When Ti2TaMoC3 (P-1) (+1% biaxial strain in the (010) plane, other dimensions held) is calculated with HSE06, the electronic density of states near the Fermi level (within about 0.4 eV) is 0.329 states/eV per atom, the elastic strain energy is 3.972 meV per atom and the average in-plane stress (tensile positive) is 5.442 GPa.